{"compound": "Sr₂AlOsO₆", "space_group": "Fm-3m, cubic", "method": "r²SCAN", "V/N [Å³/atom]": 11.5}
{"compound": "VCo₃P₃", "space_group": "Cmc2₁, orthorhombic", "system": "NM calculation", "method": "r²SCAN+rVV10", "V/N [Å³/atom]": 11.9}
{"compound": "GaRuO₃", "space_group": "P2/c, monoclinic", "method": "r²SCAN", "V/N [Å³/atom]": 10.1}
{"compound": "Co5Ge2", "space_group": "C2/m", "method": "r²SCAN", "V/N [Å³/atom]": 11.5}
{"compound": "YInW₂N₆", "space_group": "P2₁/c, monoclinic", "system": "NM calculation", "method": "r²SCAN", "V/N [Å³/atom]": 14.6}
{"compound": "La2TbScO6", "space_group": "P21/c", "system": "no spin", "method": "r²SCAN+U", "V/N [Å³/atom]": 14.4}
{"compound": "IrTaO₅", "space_group": "P4/nmm, tetragonal", "method": "r²SCAN+rVV10", "V/N [Å³/atom]": 13.0}
{"compound": "Ba3YInSb4", "space_group": "Pnma", "method": "HSE06", "V/N [Å³/atom]": 38.1}
{"compound": "BaSnBi", "space_group": "P-6m2", "system": "no spin", "method": "r²SCAN", "V/N [Å³/atom]": 38.6}
{"compound": "NbSiTe", "space_group": "P4/nmm, tetragonal", "method": "r²SCAN", "V/N [Å³/atom]": 21.7}
{"compound": "LaMoN₃", "space_group": "R-3, rhombohedral", "method": "r²SCAN", "V/N [Å³/atom]": 13.9}
{"compound": "Ti₂RhCu₂Ge₂Si₂", "space_group": "P4mm, tetragonal", "method": "r²SCAN", "V/N [Å³/atom]": 14.4}